According to r2SCAN-D4//ωB97X-D3(BJ), the gas-phase dissociative ionization e⁻ + Nb(NMe2)2 → Nb(NMe2)⁺ + NMe2 + 2 e⁻ (remark: not checked against measurements) has a thermochemical threshold at 0 K of 9.49 eV.
According to r2SCAN+rVV10, the ligand transfer F* + Ga(NMe2)3 → NMe2* + GaF(NMe2)2, which hands NMe2 to a top Hf atom (originally bonded to 5 F and 1 O) on amorphous HfO2 with 6.7 F per nm² (1.19 nm² cell) (remark: not checked against measurements; one patch of a glass that a learned potential made; the surface is metastable, as it has a lower form) has an E_ads before reaction (negative = bound) of -2.51 eV, a reaction energy to the adsorbed products, referenced to the separated reactants, excluding desorption of -1.09 eV and a reaction energy from the separated reactants to the separated products, in the surface's lowest form found of 0.04 eV.
According to rev-vdW-DF2, CH₃CNCH₃* → CH₃NCCH₂* + H* on Ru(101̄1) (remark: this method missed its lab check) has an intrinsic activation energy of the surface step, from the adsorbed reactant of 0.42 eV.
According to hybrid DFT (HSE06), an Al_Si center in beta-Si₃N₄ (P6₃/m, no. 176) (charge 0, spin 1/2, about Cs symmetry, nucleus: Si with 4 N at 1.73 to 1.74 Å, 4.25 Å from the atom with the most spin, mean of 2 alike) (remark: the isotropic part lacks core polarization) has a ²⁹Si isotropic hyperfine coupling constant of 1.43 MHz and a ²⁹Si dipolar hyperfine coupling T (A∥ = a_iso + 2T) of -0.16 MHz.
At the HSE06 on r2SCAN+rVV10 geometries level, wurtzite Al0.67Sc0.33N with La on 8.33% of the cation sites ((0001) film at -3% biaxial strain, one quasi-random Al28Sc16La4N48 cell, uniform polarization reversal through the layered hexagonal structure) shows a computed bandgap (at the transition state) of 2.70 eV.
At the ωB97M-V/C-PCM//B3LYP-D4 with no outer waters level, the aqueous speciation reaction [Hf(OH)₄(H₂O)₂] + C₃H₄O₄ = [Hf(C₃H₂O₄)(OH)₂(H₂O)₃] + H₂O (ligand, in any protonation state: malonate) (remark: not checked against measurements, and ωB97M-V/SMD's mean absolute error on binding constants is 8.1 log units) shows a log_10 K (25 °C) of 8.0.
At the DFT (PBEsol) level, wurtzite-structure AlN containing 8.33 at.% magnesium and 8.33 at.% zirconium relative to total cations ((0001) film, +2% epitaxial strain, one Al₄₀Mg₄Zr₄N₄₈ SQS supercell, single-domain state) (remark: the same calculation in r2SCAN+rVV10 missed its lab check) shows an effective piezoelectric coefficient d33,f of a clamped film along the film normal of 11.78 pm/V.
At the DD-PBE0 on HSE06 geometries level, a C_O-Hᵢ pair in α-Al₂O₃ (charge 0, spin 1/2, about C1 symmetry, nucleus: H with 1 C at 1.09 Å and 1 Al at 1.86 Å, part of the defect, 1.09 Å from the atom with the most spin) shows a ¹H isotropic hyperfine coupling constant of -24.0 MHz, a T(¹H) (A∥ = A_iso + 2T) of -17.9 MHz and a Voronoi spin population of the atom of 0.066 electrons.
At the r2SCAN on HSE06 geometries level, a Feᵢ-Hᵢ pair in Si-I (charge +2, spin 3/2, about Cs symmetry, nucleus: Si with 4 Si at 2.35 to 2.41 Å and 1 Fe at 2.77 Å, 2.77 Å from the atom with the most spin, mean of 2 alike) shows a Voronoi spin population of the atom of -0.009 electrons.
At the r2SCAN with HSE06 band edges level, a Na_Ga center in CuAu-ordered Ga₀.₅Al₀.₅As (P4̄m2, no. 115) (ordered alloy) (remark: may be too deep; only probably shallow) shows a (0/−1) acceptor level above the valence band of 0.13 eV and a (0/−1) acceptor level below the conduction band of 1.71 eV.
According to optB88-vdW//rev-vdW-DF2, ScBr₂(a) → ScBr(a) + Br(a) on Al₃Sc(111)-Al/Sc (remark: the same calculation in rev-vdW-DF2 missed its lab check) has an intrinsic activation energy of the surface step, from the adsorbed reactant of 0.93 eV.
At the PBE0-D3(BJ)//ωB97X-D3(BJ) level, e + GaF₃ → F + GaF₂+ + 2e (dissociative ionization, gas phase) (remark: not checked against measurements) shows a thermochemical threshold at 0 K of 14.25 eV.
At the harmonic transition-state theory on optB88-vdW//rev-vdW-DF2 level, the decomposition of surface-bound SiI₂CH₃ to surface-bound CH₃ and SiI₂ on silicon-terminated NbSi₂(101̄2) (remark: the same calculation in rev-vdW-DF2 missed its lab check on barriers) shows a log₁₀ of the forward rate constant kf (s⁻¹) at 200 °C of 0.1, a log₁₀ of the forward rate constant kf (s⁻¹) at 300 °C of 2.2 and a log₁₀ of the forward rate constant kf (s⁻¹) at 400 °C of 3.8.
According to B2GP-PLYP-D3(BJ)//ωB97X-D3(BJ), the gas-phase dissociation Fe(PF3)2 → Fe(PF3) + PF3 (remark: not checked against measurements; spin-contaminated; a ground state's spin is unsure) has a D_0 of 1.00 eV.
At the HSE06 (partly with r2SCAN force constants) + T-matrix and Boltzmann transport level, a Hᵢ center in cubic BAs (defects of charge -1 at 1 × 10²⁰ cm⁻³, no scattering by free electrons or holes) (remark: the same calculation in r2SCAN missed its lab check on dopants that give free carriers; from a small supercell, whose images affect the defect strongly) shows an average inverse relaxation time for phonon-defect scattering at 1.5 THz (force-constant change ΔK only) of 0.17 ns⁻¹, an average inverse relaxation time for phonon-defect scattering at 2 THz (force-constant change ΔK only) of 0.60 ns⁻¹, an average inverse relaxation time for phonon-defect scattering at 3 THz (force-constant change ΔK only) of 4.9 ns⁻¹, an average inverse relaxation time for phonon-defect scattering at 4 THz (force-constant change ΔK only) of 33 ns⁻¹, an average inverse relaxation time for phonon-defect scattering at 6 THz (force-constant change ΔK only) of 41 ns⁻¹ and an average inverse relaxation time for phonon-defect scattering at 8 THz (force-constant change ΔK only) of 32 ns⁻¹.
According to binary-encounter-Bethe (BEB) theory on Hartree-Fock orbitals with an ωB97M-V threshold, gaseous SrCl (name: strontium monochloride) (remark: not checked against measurements) has a total electron-impact ionization cross section at 50 eV of 8.99 Å², a total electron-impact ionization cross section at 70 eV of 8.43 Å², a total electron-impact ionization cross section at 100 eV of 7.45 Å², a total electron-impact ionization cross section at 200 eV of 5.21 Å², a total electron-impact ionization cross section at 500 eV of 2.79 Å² and a total electron-impact ionization cross section at 1000 eV of 1.63 Å².